Simulation summary

According to r2SCAN+rVV10, monoclinic AgSnTe3 in C2/m has an ε_2 at 0.5 eV excluding the intraband (Drude) term of 34, an ε_2 at 0.75 eV excluding the intraband (Drude) term of 27, an ε_2 at 1 eV excluding the intraband (Drude) term of 20, an ε_2 at 1.25 eV excluding the intraband (Drude) term of 17, an ε_2 at 1.5 eV excluding the intraband (Drude) term of 18 and an ε_2 at 2 eV excluding the intraband (Drude) term of 14.
At the r2SCAN+rVV10 level, CaZrSe3 in P63/mmc shows an ε_2 at 3 eV excluding the intraband (Drude) term of 6.7 and an ε_2 at 5 eV excluding the intraband (Drude) term of 7.3.